Simulation summary

Crystal & Case & Functional & Remark & Formation energy standard deviation among defect sites, charge -1 [eV] \\
\hline
fluorine interstitial in low-density a-InGaZnO₄ with a density of 5.24 g cm⁻³ & Fermi energy at E_C, chemical potential set by ½F₂ & HISS & a learned potential made the glass; not checked against measurements & 0.25 \\